First-principles data

SrS3 (space group Aea2, #41), -2.4% (001) biaxial strain
functional: HSE06 hybrid DFT
computed minimum direct band gap: 2.253 eV
orientationally averaged effective hole mass (harmonic average): 0.781 m₀
strain energy E_s: 4.380 meV/atom
mean biaxial stress (tension positive): -1.048 GPa

CoPdGeSi3 (space group R3m, #160)
functional: RPA@r²SCAN
heat of formation: -0.19 eV/atom

MoNi3 (space group R-3m), on the lattice of MoPd3
functional: EAM (force field)
elastic tensor component C44: 13.47 GPa
Voigt-Reuss-Hill Poisson ratio ν_VRH: 0.385
longitudinal wave velocity of the polycrystalline aggregate: 3.623 km/s
shear sound speed (polycrystalline): 1.567 km/s
θ_D from elastic constants: 211.7 K

Cr2PdTe6 (space group P-31m, #162), at p = 2 GPa
functional: OFR2
electronic DOS in a window of about ±0.2 eV centered on the Fermi energy: 0.401 states/eV per atom
electron spin polarization in an energy window around E_F: 31.40 %
highest spin magnetic moment among all atomic sites: 2.814 μ_B